## CoPd in P$\bar{6}$m2, (11$\bar{2}$0)-oriented surface, 4.0 Å slab
r2SCAN meta-GGA results
E$_{vac}$ − E$_{F}$: 4.6 eV

## HfIr$_{3}$B$_{4}$ in P6$_{3}$/m, neutral point defect Ir$_{Hf}$, 32-atom host supercell
DFT-LDA results
D(E) averaged from about 0.4 eV below to about 0.4 eV above E$_{F}$: 0.261 states/eV per atom

## YbBr$_{2}$ in Pnnm, (110)-oriented surface, 9.3 Å slab
r²SCAN+D4 results
remark: doubtful: it includes the strain energy of another functional's geometry
surface energy: 0.3 J/m²

## BaCaMg in I4mm
AM05 results
D(E) averaged from about 0.4 eV below to about 0.4 eV above E$_{F}$: 1.121 states/eV per atom

## Ba$_{2}$SrPd$_{9}$ in C2/m, neutral point defect Sr$_{i}$, 36-site supercell, all Δμ = 0 relative to the elemental phases
HSE06 hybrid DFT results
remark: doubtful: it includes the strain energy of another functional's geometry
E$_{f}$: 0.7 eV

## CaAgBi in Cmc2$_{1}$, neutral point defect v$_{Ag}$, 24-site supercell, all Δμ = 0 relative to the elemental phases
r2SCAN meta-GGA results
E$_{f}$: 0.1 eV

## Mg$_{2}$BN$_{2}$Br, (010) film, approx. thickness 10 Å, P instead of the outermost B
HISS results
calculated minimum direct band gap: 3.345 eV

## KNbO$_{3}$ in P4mm, point defect Ru$_{Nb}$, substituted fraction x = 1/8
PET-OMat-S (machine-learned potential) results
ΔE$_{sub}$: 6.6 eV

## ThCuPO in P4/nmm, (100) surface, 3.9 Å film
r2SCAN meta-GGA results
surface energy: 1.3 J/m²

## U2Co2Sn in P4/mbm
rVV10 results
D(E) averaged from about 0.4 eV below to about 0.4 eV above E$_{F}$: 1.965 states/eV per atom
spin polarisation of the electronic states near the Fermi level: 51.06 %
largest single-site spin moment (m$_{max}$): 1.003 μB

## CaPtAs in P-6m2
HSE06 hybrid DFT results
D(E) averaged from about 0.2 eV below to about 0.2 eV above E$_{F}$: 0.417 states/eV per atom

## Ni$_{5}$Al in P$\bar{6}$2m, (10$\bar{1}$0)-oriented surface, 14.9 Å slab
r²SCAN+rVV10 results
D(E) averaged from about 0.2 eV below to about 0.2 eV above E$_{F}$: 1.033 states/eV per atom
spin polarisation of the electronic states near the Fermi level: -54.34 %
largest single-site spin moment (m$_{max}$): 0.699 μB

## Ti$_{3}$WSi$_{8}$ in C222, neutral point defect v$_{Ti}$ (site 1 of 2), 24-atom host supercell
r2SCAN meta-GGA results
average nearest-neighbor outward relaxation at the defect site: -0.051 Å
greatest distance moved by any host atom: 0.156 Å

## AuCu$_{2}$ in I4/mmm, (110)-oriented surface, 8.6 Å slab
r2SCAN meta-GGA results
D(E) averaged from about 0.2 eV below to about 0.2 eV above E$_{F}$: 0.289 states/eV per atom

## HfNAt, point defect O$_{N}$ in a sheet, substituted fraction x = 1/8
r2SCAN meta-GGA results
calculated largest energy gap near the Fermi level: 1.431 eV
calculated E$_{LUMO}$ − E$_{HOMO}$: 0.000 eV

## Zr$_{6}$FeCo$_{5}$ in Cmmm, (010)-oriented surface, 13.3 Å slab
BEEF-vdW results
remark: doubtful
E$_{vac}$ − E$_{F}$: 4.1 eV